First-principles data

HSE06 ΔSCF on r²SCAN geometries gives an O atom (of a hydroxyl; neighbours In at 2.22 Å (which has 5 O), In at 2.23 Å (6 O), In at 2.41 Å (3 O); H at 0.972 Å; 0.97 Å from the defect) at interstitial H (charge -1; as a hydroxyl; nearest metals In at 2.5 Å, In at 2.7 Å, Zn at 2.8 Å, In at 2.8 Å and In at 3.1 Å) in low-density a-InGaZnO$_{4}$ model with ρ = 5.24 g·cm⁻³ (remark: a learned potential made the glass; metals trap two of the electrons, and in HSE06 such forms are almost never as stable as charge +1; includes a lasting rearrangement of the glass; without the cell's charged background, about 0.2 eV higher per unit of positive charge) a core-level O 1s binding-energy shift (relative to its element's mean in the defect-free film) of 1.47 eV.
PBEsol ΔSCF on r²SCAN+rVV10 geometries predicts that an O atom (in Cl2HHfO2; bonded to O and Hf; accepting an H bond from O) of the adsorbed product of the step O-HfCl3* + H2O2 → O-HfCl2(OOH)* + HCl (earlier: HfCl4 binds at O-H and loses Cl as HCl) on (101) surface of α-cristobalite SiO$_{2}$ with a single-silanol density of 4.9 nm⁻² (coverage 0.61 per nm²) (remark: not checked against measurements; the product may have lower forms; less sure, as electrons probably drifted into a level that the hole pulls down) has a core-level O 1s binding-energy shift (relative to O bonded to H and O in gaseous H2O2) of -1.72 eV.